compound, space group, case, theory, remark, result
R-3m Y2C(10-14) on Pbca ZnAs(100), -, -, r2SCAN+rVV10 with HSE06 band edges, this method failed a lab check: a barrier's change between two metals on one substrate, electron injection barrier 0.55 eV; hole injection barrier 0.36 eV
SrYAgTe2S, Cmcm, -, HSE06 + SOC, -, intrinsic a-axis conductivity per unit relaxation time (σ_a/τ) at T = 600 K 8.8e-06 ×10¹⁸ per Ω m s; intrinsic electrical conductivity in the b direction divided by the relaxation time at 600 K 5.3e-06 ×10¹⁸ per Ω m s; intrinsic c-axis conductivity per unit relaxation time (σ_c/τ) at T = 600 K 1.9e-06 ×10¹⁸ per Ω m s
intermetallic RhIrCu, P6_3mc, Ir-193 Moessbauer spectrometry, DFT-r2SCAN, -, quadrupole splitting ΔE_Q of Ir 1.01 mm/s; principal component of the electric field gradient at the iridium site 6.55 ×10²¹ V/m²; Ir-site field-gradient asymmetry parameter 0.00
CaIr2In5, Immm, -, DFT-r2SCAN, -, principal component of the electric field gradient at the iridium site 14.6 ×10²¹ V/m²; Ir-site field-gradient asymmetry parameter 0.50
Li2Mg2IrAuIn2, P-4m2, Au-197 Moessbauer spectrometry, DFT-r2SCAN, -, quadrupole splitting ΔE_Q of Au 0.14 mm/s; principal component of the electric field gradient at the gold site 1.31 ×10²¹ V/m²; Au-site field-gradient asymmetry parameter 0.00
intermetallic MgMnRh2, P4/mmm, -, r2SCAN + SOC, -, magnetocrystalline anisotropy K -0.37 MJ/m³; E_MAE -0.13 meV per magnetic atom
amorphous Al0.7Ta0.3O1.8 on top of 4H-SiC, -, -, DFT-r2SCAN, a learned potential made the glass, mass density of the insulator 4.653 g/cm3; insulator ε_∞ 3.093
lanthanum iridium aluminum boride LaIr2AlB, Cmcm, Ir-193 Moessbauer spectrometry, DFT-r2SCAN, -, quadrupole splitting ΔE_Q of Ir -2.29 mm/s; principal component of the electric field gradient at the iridium site -14.9 ×10²¹ V/m²; Ir-site field-gradient asymmetry parameter 0.08